crystal & symmetry & system & functional & E_vac − EF [eV] \\
\hline
Li4Pm2TlAl(10-14) & R-3m & - & r2SCAN & 2.74 \\
Co4Pd12S7(100) & I-43m & - & r2SCAN & 4.69 \\
B2 RuGa(211) & - & - & r2SCAN & 4.61 \\
Zr5N6(130) & Cmcm & - & r2SCAN & 2.36 \\
Pd2Pt2In(11-1) & C2/c & - & r2SCAN & 4.79 \\
Cr5Si3 & I4/mcm & (211) surface & r2SCAN & 4.61 \\
LaFe2Ge2(001) & I4/mmm & - & r2SCAN & 2.06 \\
MgNiAs(100) & Pnma & spin-unpolarized & r2SCAN & 3.07 \\
FeRu(10-11) & P6_3/mmc & - & r2SCAN & 4.60 \\
MnNb7Se14(0001) & P-6 & - & r2SCAN+rVV10 & 4.87 \\
ScCd2Sn(110) & P4/mmm & - & r2SCAN+rVV10 & 3.88 \\
Mn4Rh3Pt & R-3m & (01-18) surface & r2SCAN & 4.55 \\
Mg19SbCN9S2 & P63/mmc & (10-10) surface & r2SCAN & 3.47 \\
Sn2Ge & C2/m & (101) surface & r2SCAN & 4.22 \\
Ta2ReSi & P42/n & (110) surface & r2SCAN & 4.11 \\
Th2NiP2(11-28) & P6_3/mmc & spin-unpolarized & r2SCAN & 3.02 \\
Ti3W5Ru2(215) & P4/mmm & - & r2SCAN & 4.04 \\
PbZr2O2(103) & I4/mmm & - & PBEsol & 3.86 \\
YCo & P63/mmc & (10-10) surface & r2SCAN & 2.52 \\
Ag2ZnSn(103) & P4/mmm & - & r2SCAN+rVV10 & 4.39 \\
MnBe2(311) & Fd-3m & - & r2SCAN & 4.48 \\
LiNiMo2N4(100) & Pbcm & - & PBEsol & 4.13 \\
MnFeCo(010) & Cmcm & - & r2SCAN & 3.67 \\
WMn5Al2(112) & P4/mmm & - & r2SCAN & 4.48 \\
LiGe(11-23) & R-3m & - & r2SCAN & 3.55 \\
HfTi2(11-20) & P6/mmm & - & r2SCAN & 4.21 \\
VCrCo2Si2 & P21/m & (101) surface & r2SCAN & 4.40 \\
V2FeCo & Fm-3m & (331) surface & r2SCAN+rVV10 & 4.32 \\
W3BC2(11-20) & P-6m2 & - & r2SCAN & 4.28 \\
TaRuAs & Pnma & (210) surface & r2SCAN & 4.38 \\
Zr5Pt3C(11-22) & P6_3/mcm & - & r2SCAN & 3.72 \\
Li2VN2(001) & P4_2/nmc & - & r2SCAN & 2.63 \\